We ran HSE06 on Ba3HfTi2O9 (P-3m1) and found that its computed least direct gap is 3.82 eV.
When tetragonal Li₂BaPbS₄ (#121) is calculated with HSE06, the computed least direct gap is 2.40 eV.